Crystal & Symmetry & Case & Method & Result & lab value \\
\hline
ordered Hf$_{0.5}$Zr$_{0.5}$O$_2$ & P$\bar{4}$m2 & under biaxial strain of +2.4% in the (001) plane & WC & computed minimum direct band gap 3.829 eV & - \\
InGa2AlP4 & Cm & -1% biaxial strain in the (010) plane & PBE & cell length a 13.03 Å; unit-cell parameter b 3.990 Å; lattice parameter c 6.821 Å; calculated density 3.852 g/cm³; average distance from each atom to its closest neighbor 2.384 Å; minimum distance from P to its nearest neighbors 2.345 Å & - \\
ordered Cd$_{0.5}$Zn$_{0.5}$Te & Pmn2$_1$ & under biaxial strain of +2% in the (001) plane & r2SCAN & volume per atom 32.6 A^3/atom & - \\
tetragonal PtS & - & (001) plane strained biaxially by +1.5%, remaining dimensions unchanged & PBE0@PBE & computed minimum direct band gap 2.332 eV & unstrained PtS (P42/mmc): optical gap 0.8 eV (300 K, direct) \\